Calculated properties

Q: What does LAK on r²SCAN geometries give for an O atom (bonded to 1 In and 3 Zn; 2.98 Å from the defect) at interstitial H (charge -1; as H on metal; nearest metals Zn at 1.7 Å, In at 2.1 Å, In at 2.2 Å, In at 3.0 Å and In at 3.0 Å) in amorphous In-Zn oxide (In:Zn = 2:1) (remark: such values missed their lab check; a learned potential made the glass; usually not the lowest form at this charge)?
A: The C_Q(¹⁷O) is 2.57 MHz.

Q: What does HSE06 give for the Fe-Sc pair (Fe_Ga–Sc_Ga) in GaN (charge 0, spin 5/2, about C1 symmetry, nucleus: Ga with 4 N at 1.94 to 1.95 Å, 3.16 Å from the atom with the most spin, mean of 2 alike) (remark: the isotropic part lacks core polarization)?
A: The A_iso(⁶⁹Ga) is 6.38 MHz and the b(⁶⁹Ga) (axial hf term, A∥ = a + 2b) is 0.94 MHz.

Task: estimate the r²SCAN+rVV10 on rev-vdW-DF2 geometries result for an ordered monolayer of the thiol C12H10S (R-SH → RS* + H*, R = biphenyl-4-yl, H* on a surface anion) on bare (101)-oriented anatase TiO₂ substrate (surface density 5.17 molecules per nm², 2 in each cell) (remark: this kind of calculation missed its lab check; such changes were mostly too negative; protons moved, so the layer isn't quite the equation's product).
Answer: work function change upon coating (vacuum level shift, no band bending) -1.24 eV

Task: estimate the r²SCAN+rVV10 result for the removal of one surface atom as GeCl4(g) on Ge(111), each top Ge atom capped by one Cl, after adsorption of 6.4 Cl nm⁻² (1.25 nm^2 surface supercell) (remark: not checked against measurements; a rebuilt layer, which a real surface needn't reach; an upper bound).
Answer: minimum removal energy over the sites sampled, any ligands coming from the surface 1.18 eV

Task: estimate the r2SCAN result for interstitial hydrogen near the interface between amorphous HfO₂ and the underlying amorphous In₂O₃ (host a-HfO₂, depth from interface 1: 3.4 Å, bonded neighbors: 1 O at q = +1, 2 Hf at q = -1) (remark: one site in one model; one charge is only metastable; its depth differs with its charge; the same calculation in HSE06 missed its lab check).
Answer: (+1/0) charge transition level above the VBM of amorphous In₂O₃ 4.64 eV

Task: estimate the r²SCAN+rVV10 with HSE06 band edges result for Te substituting for Se (Te_Se) in orthorhombic GeSe (under the most favourable growth conditions for the dopant, Δμ_Te = -0.13 eV and Δμ_Se = -0.45 eV relative to the elemental phases) (remark: not checked against measurements).
Answer: defect formation energy at the valence band maximum (q = 0) 0.21 eV and defect formation enthalpy with the Fermi energy at midgap 0.21 eV

Task: estimate the HISS result for the Zn-H pair (Zn_Al–Hᵢ) in AlN (total magnetic moment 0 μB for q = 0 and 1 μB for q = -1, metastable configuration at q = 0) (remark: one charge is never the lowest (negative U); such values missed their lab check).
Answer: relaxation energy in charge state 0, from the equilibrium geometry of charge state -1 4.73 eV

Q: What does rev-vdW-DF2 give for the reaction SiHCl3* → SiHCl2* + Cl* on Co/Si-terminated CoSi(100) precovered with 2.6 acac per nm² (1.56 nm² cell, acac: acetylacetonate) (remark: not checked against measurements)?
A: The reaction energy with each species adsorbed separately is -0.70 eV.

Task: estimate the HSE06 result for Ni substituting for Zr (Ni_Zr) in monoclinic O₂Zr [P2₁/c, #14] (charge 0, spin 1, about C1 symmetry, nucleus: Zr with 7 O at 2.05 to 2.28 Å, 3.87 Å from the atom with the most spin) (remark: hardly checked against measurements for such a metal; a lower, rearranged state exists; the isotropic part lacks core polarization).
Answer: axial hyperfine parameter b of ⁹¹Zr (defined by A∥ = a + 2b) 0.20 MHz

Task: estimate the rev-vdW-DF2 result for an ordered monolayer of the silanetriol C12H25F3O3Si (O-H* + R-Si(OH)3 → O-Si(OH)2R* + H2O, R = 12,12,12-trifluorododecyl) on (0001) face of 4H-SiC fully covered with OH, one on each surface Si atom (remark: this kind of calculation missed its lab check; on the hexagonally stacked one of this polytype's two terraces; the silanes aren't cross-linked).
Answer: packing density with the lowest energy per molecule among 3.49, 4.07 and 4.88 3.49 molecules/nm²

Q: What does HSE06 on r²SCAN geometries give for an O atom (bonded to 2 In and 1 Ga at 1.82 to 2.35 Å) in non-crystalline In-Ga oxide of metal composition In:Ga = 1:5 (non-defective cell, melt-quench realization 8) (remark: such values missed their lab check; a learned potential made the glass)?
A: The C_Q(¹⁷O) is 4.46 MHz.

Q: What does TASK give for a C vacancy near the interface of nitrided SiO₂ on the polar faces of 4H-SiC (0.8 Å into the 4H-SiC from interface 2, the C face, (000-1), of 4H-SiC against nitrided SiO2, at a site bonded to 1 O + 3 Si) (remark: one site in one model; a metastable level in HSE06; the same calculation in HSE06 missed its lab check)?
A: The Et − Ev (+1/0), 4H-SiC is 0.50 eV.